CaSr5As4 (P-3m1)
functional: r2SCAN
reciprocal of the direction-averaged inverse hole effective mass: 0.388 m_e

Y4Al3N7 (R3m)
functional: PBEsol
softest optical mode frequency at q = 0 (negative if unstable): 68.26 cm⁻¹

WO3 (Pbcn), at 6 GPa
functional: HSE06
remark: without LO-TO splitting
highest Γ-point phonon frequency: 1121 cm⁻¹

Fe2CoPd3 (P2/m)
functional: PET-OMat-S (machine-learned potential)
formation energy from the elements: -0.03 eV atom⁻¹

CdHg3STe3 (Amm2), +1.6% biaxial strain in the (001) plane
functional: PET-OMAD-S (machine-learned potential)
ΔE vs. the undeformed cell: 1.370 meV atom⁻¹
mean in-plane stress σ∥ (positive = tensile): 0.422 GPa

MgCdZn2O4 (Cmmm), +0.75% shear strain between [010] and [001]
functional: N12
calculated energy gap: 1.30 eV

BaAg4As2 (R-3m)
functional: PBEsol
volume: 21.2 Å^3/atom

BaAl2GaSi (I4mm)
functional: HSE06
softest optical mode frequency at q = 0 (negative if unstable): 109.7 cm⁻¹